{"formula": "A15 Nb₃Sb", "case": "biaxial ε∥ = +2%, (111) plane", "xc": "PET-OMat-S (machine-learned potential)", "energy relative to the unstrained structure [meV atom⁻¹]": 8.597, "average in-plane stress (tensile positive) [GPa]": 3.683}
{"formula": "Rb2SnCl6", "sg": "Fm-3m", "case": "on the lattice of Rb2SnBr6", "xc": "r2SCAN", "avg. NN distance rNN [Å]": 2.760, "mean first-shell distance ⟨R⟩ for the Cl site [Å]": 2.460}
{"formula": "Hf3Nb3Al2C4", "sg": "P3m1", "case": "at 8 GPa", "xc": "r2SCAN", "N(E) within ~0.4 eV of EF [states/eV per atom]": 0.294}
{"formula": "NaCu₂CrF₇", "sg": "C2/c, monoclinic", "xc": "PBE+U", "average volume per atom [Å^3/atom]": 13.0}
{"formula": "TiSSe", "case": "sheet, on the lattice of SnSSe", "xc": "LDA (VWN)", "calculated band-gap energy [eV]": 0.31}
{"formula": "Lu₂Se₃", "sg": "R3̄c, rhombohedral", "case": "lattice parameters set to Lu₂S₃ values", "xc": "LDA", "calculated smallest direct gap [eV]": 1.688}
{"formula": "InGa₃Al₂N₆", "sg": "R3, rhombohedral", "case": "biaxial ε∥ = -1.5%, (0001) plane", "xc": "HSE06@PBE", "calculated smallest direct gap [eV]": 3.429}
{"formula": "TaVRe₂", "sg": "P2/m, monoclinic", "case": "lattice parameters set to TaNbRe₂ values", "xc": "PBE", "avg. NN distance rNN [Å]": 2.730, "⟨d⟩ from the V site to its 8 NNs [Å]": 2.755}
{"formula": "Ge₂SnSiO₈", "sg": "Pm, monoclinic", "case": "+1% biaxial (001) strain at constant perpendicular cell length", "xc": "HSE06@PBE", "calculated smallest direct gap [eV]": 3.304}
{"formula": "Sn2Si3Ge5", "sg": "R3m", "xc": "SevenNet-l3i5 (machine-learned potential)", "B0 [GPa]": 68}
{"formula": "TiMoSe₃Te", "sg": "P3m1, trigonal", "case": "lattice parameters set to WMoSe₃Te values", "xc": "rSCAN", "N(E) within ~0.2 eV of EF [states/eV per atom]": 0.349}
{"formula": "Fe₄N", "sg": "Pm3̄m, cubic", "xc": "rSCAN", "N(E) within ~0.2 eV of EF [states/eV per atom]": 0.581, "near-EF spin polarization [%]": -68.71, "max. atomic spin moment ms [μ_B]": 3.043, "lab value": "ordered moment 2 μB (for Fe, face-centre site)"}
{"formula": "LiPb₂LaTi₄O₁₂", "sg": "I4/mmm, tetragonal", "xc": "LDA", "remark": "doubtful", "directionally averaged hole effective mass (harmonic mean) [m_e]": 1.245}
{"formula": "Be₃HgS₂Te₂", "sg": "R3m, rhombohedral", "xc": "PBE", "formation enthalpy [eV per atom]": -0.39}
{"formula": "CdHgZnS₃", "sg": "Imm2, orthorhombic", "xc": "PBEsol", "average volume per atom [Å^3/atom]": 23.0}
{"formula": "GaN", "sg": "P6₃/mmc, hexagonal", "xc": "CHGNet 0.3.0 (machine-learned potential)", "energy difference ΔE with respect to the wurtzite phase [meV atom⁻¹]": 447.6}